Cu2O2Zn (space group P1, no. 1) by r²SCAN -> E_f -0.82 eV atom⁻¹
CrF6W (space group R32, no. 155) by r²SCAN+U -> V/N 12.9 A^3/atom